[PBEsol on r²SCAN+rVV10 geometries] ferroelectric o-phase (Pca21) Hf0.5Zr0.5O2 (001) layer between two grounded W (110) contacts, 8 cation planes thick, ordered alloy, epitaxially strained bcc W, ideally abrupt interfaces, single polar domain, polarization with cubic fluorite as zero, directed toward the top, extra O atom between bottom-counted cation planes 5 and 6, one per 79 Å², neutral (remark: not checked against measurements; includes a change in the film far from the defect): formation energy of the added O, relative to O2 at 0 K, uncorrected = -0.99 eV